Calculated properties

Task: estimate the DFT-r2SCAN result for La4Mg7Si6 in C2/m.
Answer: formation energy -0.52 eV per atom

Q: What does DFT-r2SCAN give for Li2O6PuRb2 in R-3m?
A: The formation energy is -2.05 eV per atom.

Q: What does r2SCAN+rVV10 give for K3Bi in P63cm?
A: The formation energy is -0.51 eV per atom.
As measured, K3Bi (P63/mmc) has a formation enthalpy of -226.5 kJ/mol.

Q: What does DFT-r2SCAN give for Ti2ReHg in P4/mmm?
A: The formation energy is -0.33 eV per atom.

Task: estimate the DFT-r2SCAN result for TlV3O8 in P21/m.
Answer: formation energy -2.34 eV per atom

Q: What does DFT-r2SCAN give for Ag2In2LaSc2 in R-3m?
A: The formation energy is -0.40 eV per atom.

Task: estimate the DFT-r2SCAN result for Sc3TeSe2 in Immm.
Answer: formation energy -1.60 eV per atom

Task: estimate the DFT-r2SCAN result for AsCu4P3Sr2 in P-4m2.
Answer: formation energy -0.62 eV per atom

Task: estimate the r2SCAN+rVV10 result for SbScSeY in R3m.
Answer: formation energy -1.53 eV per atom

Task: estimate the DFT-r2SCAN result for BaCa6Mg6 in Immm.
Answer: formation energy -0.04 eV per atom

Q: What does DFT-r2SCAN give for Al3CuNi2 in P4/mmm?
A: The formation energy is -0.54 eV per atom.

Task: estimate the DFT-r2SCAN result for Ag2RhSc3 in Cmmm.
Answer: formation energy -0.52 eV per atom

Q: What does DFT-r2SCAN give for Ba4MgSr15 in P4/mmm?
A: The formation energy is 0.01 eV per atom.

Q: What does DFT-r2SCAN give for Mn2N2Ni in C2/m?
A: The formation energy is -0.29 eV per atom.

Q: What does r2SCAN+rVV10 give for AtPb2Sb in R-3m?
A: The formation energy is -0.27 eV per atom.

Q: What does DFT-r2SCAN give for Co4Fe3Ge2 in P-3m1?
A: The formation energy is -0.16 eV per atom.